According to r2SCAN+rVV10, the short-circuited Ta(110)/Pca2_1-ZrO2(001)/Ta(110) heterostructure (8 cation planes thick, bcc Ta strained to fit the film, abrupt single-domain model, polarization counted from cubic fluorite, at the interface that the polarization points away from) (remark: not checked against measurements) has an interlayer spacing between the last cation layer of the film and the first electrode layer of 2.92 Å, a buckling of the interfacial electrode plane of 0.20 Å, a total Bader charge in the interface-side half of the electrode slab of 4.76 e/nm², a mean O Bader charge (outermost O sites of the film) of -1.35 e and a height of the film's outermost O atom relative to its last cation plane of 1.65 Å.
At the r2SCAN+rVV10 level, tetragonal (P4mm) KNbO3(001) sandwiched between VO2-terminated SrVO3(001) electrodes under short-circuit conditions (17 cation planes thick, ending in KO, cubic perovskite SrVO3 strained to fit the film, abrupt single-domain model, at the interface that the polarization points toward) (remark: not checked against measurements) shows an interlayer spacing between the last cation layer of the film and the first electrode layer of 1.90 Å, a buckling of the interfacial electrode plane of 0.04 Å, a total Bader charge in the interface-side half of the electrode slab of 0.32 e/nm², a mean O Bader charge (outermost O sites of the film) of -1.16 e and a height of the film's outermost O atom relative to its last cation plane of -0.07 Å.